Computed values

r2SCAN meta-GGA predicts that a (10-10) slab of trigonal RhKTe2 (P-3m1, trigonal) (17.7 Å thick layer) has a calculated smallest direct gap of 0.510 eV.
HSE06 hybrid DFT gives a (10-10) slab of trigonal Al2Ga3Y (P-3m1, trigonal) (3.9 Å thick layer) (remark: doubtful: it includes the strain energy of another functional's geometry) a surface energy of 1.10 J/m².
DFT (PBEsol) predicts that a (100) slab of orthorhombic InSc3N4 (Pmmn, orthorhombic) (8.0 Å thick layer) has a surface energy of 2.61 J/m².
r2SCAN meta-GGA gives a Cd atom occupying a Mg lattice site in tetragonal Pt5MgAs (P4/mmm, tetragonal) (site fraction 1/4) (remark: doubtful) a substitution energy of 1.77 eV.